DFT results

| formula | space group | system | functional | magnetic moment per atom [μ_B/atom] |
|---|---|---|---|---|
| cubic KFeO3 | No. 221 | - | GGA-PBEsol | 0.77 |
| hexagonal Co4PdCu | No. 174 | - | TM | 1.23 |
| FeCuP2O6 | R3 | - | HSE | 0.50 |
| rhombohedral Bi2RuAlO6 | No. 148 | +1.5% biaxial strain in the (0001) plane | HSEsol | 0.10 |